Simulation summary

compound	space group	case	functional	result
hexagonal tantalum disilicide	P6₂22, hexagonal	Cr-on-Ta substitution (CrTa)	optB86b-vdW on r2SCAN geometries	μ(Cr) 0 μ_B
TiSi	Pnma	Cr migration by the vacancy mechanism, on Ti's site, paired with a vacancy of Ti, axes b < c < a	RPBE on r2SCAN geometries	μ(Cr) at the transition state 1.84 μ_B